Mg2MnSe3 (space group Cm), neutral missing Mg atom, 30-atom cell by HSE06 hybrid DFT (remark: not the ground state) → computed largest spacing between adjacent energy levels near the Fermi level 2.185 eV, total magnetic moment per cell 23 μB, maximum spin magnetic moment on a single atom 4.448 μB
Pb4S2SeTe (space group P-1), As substituting for Te, 1 in 4 by HSE06 hybrid DFT → computed largest spacing between adjacent energy levels near the Fermi level 0.696 eV, computed HOMO-LUMO gap 0.000 eV